Crystal, Space group, Functional, Remark, ΔHf [eV per atom]
As3Se4, R-3m, HSE06+D3(BJ), doubtful: it includes the strain energy of another functional's geometry, 0.0
NaAuSe₂, "P2₁/c, no. 14", HSE06, -, -0.6
Ba₂SiS₄, "P2₁/m, no. 11", PBEsol, -, -1.7
Bi3Te2Se2, C2/m, r²SCAN, -, -0.3